With r²SCAN+rVV10, we obtain for TlNBr (space group P2$_1$/c) a Br 4p orbital occupancy per atom of 5.4 and a centre of gravity of the occupied Br 4p states with respect to the top of the valence band of -1.50 eV.